Computed values

With ωB97X-D3(BJ), we obtain for gaseous B(SH)⁺ (doublet, cation of: (sulfanyl)boron) a B-S internuclear distance of 1.693 angstrom.